Simulation summary

[PET-OMat-S (machine-learned potential)] Mo₂Nb₆Ta (C2/m, #12) (remark: without LO-TO splitting): highest zone-center phonon frequency = 223 cm-1
[mBJ] indium vanadate-V, Hf atom occupying an In lattice site (Hf_In), on 1 of 4 sublattice sites: net spin moment of the cell = 1 μB, largest spin moment on one atom = 0.858 μB
[r²SCAN] Zn₃Pd₂Ti(110) surface (P4mm, #99), 4.5-Å-thick slab: work function = 4.5 eV
[WC] θ-aluminum oxide, Re atom occupying an Al lattice site (Re_Al) (4-fold site), on 1 of 12 sublattice sites: computed gap between filled and empty levels = 0.877 eV
[optB88-vdW] In₂V₃HfC₂ (P3m1, #156), Ti atom occupying a vanadium lattice site (Ti_V) (site 3 of 3), on 1 of 12 sublattice sites: density of states within about 0.4 eV of the Fermi level = 0.629 states/eV per atom
[BEEF-vdW] zinc silicate (Zn₂SiO₄) (I4̄2m, #121): mean electron effective mass = 0.36 m_e
[HSE06] Ba₃AsPO₂Se₆ (P3m1, #156): volume = 29 Å³/atom
[PBEsol] Mn2As, (110) film, about 8 Å thick (remark: doubtful): net magnetic moment = 0.3 μB/atom
[r2SCAN+rVV10] L12 Ni3Sn (Pm-3m), Ti substituting for Sn, 25% Ti: density of states within about 0.4 eV of the Fermi level = 0.699 states/eV per atom
[HSE06] ordered Hf₀.₂₅Ti₀.₇₅Se₂ (P1, #1): volume = 21 Å³/atom
[r2SCAN+rVV10] copper germanium sulfide (Cu₂GeS₃) (Imm2, #44), Au atom occupying a Ge lattice site (Au_Ge), on 1 of 5 sublattice sites (remark: doubtful: it includes the strain energy of another functional's geometry): substitution energy = 1.4 eV
[HSE06] WNb₂Si₃C₆ (P3m1, #156), neutral C-site vacancy (V_C) (site 5 of 6), 48 atoms per supercell: density of states within about 0.4 eV of the Fermi level = 0.225 states/eV per atom
[HSE06] KTO (KTaO₃) (R3̄, #148): computed band gap = 6.2 eV; vs measured: KTaO3 (perovskite, Pm-3m): band gap 3.5 eV
[HISS] Hf6GaSb2 (P-62m): density of states within about 0.4 eV of the Fermi level = 0.269 states/eV per atom
[r²SCAN] Ni₃CoSi₈ (Fmmm, #69), neutral Si on the Ni site (Si_Ni) (site 1 of 2), 24 atoms per supercell: mean outward shift of the defect site's first shell of neighbours = 0.089 Å, largest shift of a host atom = 0.094 Å
[r²SCAN] Ru₆TaHf₅ (Immm, #71), neutral Hf on the Ru site (Hf_Ru) (next to 6 Hf, 6 Ru and 2 Ta), 24 atoms per supercell: density of states within about 0.4 eV of the Fermi level = 0.426 states/eV per atom
[HISS] D019 Fe₃Ge, Pb atom occupying a Ge lattice site (Pb_Ge), doped with 25% lead (remark: doubtful: the cells may be in different spin or electronic states, so their differences needn't come from the stated change): density of states within about 0.4 eV of the Fermi level = 0.339 states/eV per atom, spin polarisation near the Fermi level = -33.15 %, net spin moment of the cell = 35.38 μB, largest spin moment on one atom = 3.149 μB
[HSE06] Y2Ni2Te (P-6m2): density of states within about 0.4 eV of the Fermi level = 0.646 states/eV per atom
[LDA] InAu₅Cu₃ (Imm2, #44): density of states within about 0.4 eV of the Fermi level = 0.319 states/eV per atom
[r2SCAN+rVV10] Co₂SrN₂ (I4/mcm, #140): formation energy = -0.4 eV/atom
[PET-OMat-S (machine-learned potential)] RhVSb (F4̄3m, #216), neutral Rh-site vacancy (v_Rh), 24-atom supercell, referenced to the pure elements: formation energy = 2.2 eV
[PET-OMat-S (machine-learned potential)] Pd₂Ni₆PtFeMn₂ (P1, #1): volume = 13 Å³/atom
[r²SCAN] NiRh₈ (I4/mmm, #139): formation energy = 0.0 eV/atom
[r²SCAN] Ta7Mo (R-3m), neutral Ta vacancy (next to 3 Mo and 11 Ta), 32-atom cell: largest shift of a host atom = 0.178 Å
[HSE06] Cu₄AuGd (F4̄3m, #216), neutral Au-site vacancy (V_Au), 24-atom supercell, referenced to the pure elements (remark: doubtful: it includes the strain energy of another functional's geometry): formation energy = 2.2 eV
[PET-OMat-S (machine-learned potential)] Pb₆STe₅(101̄0) surface (P3̄m1, #164), 11.7-Å-thick slab: surface energy = 0.3 J/m2
[r2SCAN+SOC] Ag₃Sc₂ (I4/mmm, #139): density of states within about 0.4 eV of the Fermi level = 0.634 states/eV per atom
[r²SCAN] InNbTi₂(110) surface (Fm3̄m, #225), 6.9-Å-thick slab: work function = 4.4 eV
[rVV10] V2Pt2S3Se5 (Cm), Cl substituting for S (site 2 of 3), 1 in 6 (remark: doubtful: it relaxed to a cell whose proportions differ from the given one's by over 8%): density of states within about 0.4 eV of the Fermi level = 0.482 states/eV per atom, spin polarisation near the Fermi level = 50.02 %, net spin moment of the cell = 4.555 μB, largest spin moment on one atom = 1.694 μB
[HSE06] ordered Sn₀.₅Ge₀.₅ (P2₁, #4): lattice constant a = 6.313 Å, lattice constant b = 6.369 Å, lattice constant c = 7.658 Å, density = 6.192 g/cm³, mean distance to the nearest neighbour = 2.586 Å, β of the conventional cell = 90.58 °
[SevenNet-l3i5 (machine-learned potential)] Sn₃Au₈Ca₃ (P1̄, #2), neutral Ca-site vacancy (V_Ca) (next to 11 Au and 5 Sn), 28-atom supercell, referenced to the pure elements: formation energy = 2.6 eV
[PBEsol+U] MnAg₃P₂O₈ (P1̄, #2), neutral O self-interstitial (Oᵢ), 42 atoms per supercell: largest spin moment on one atom = 3.804 μB